(11-20) MgPbSe2 surface (R3m, no. 160), 8.0 Å thick film
functional: mBEEF
ionization potential: 5.16 eV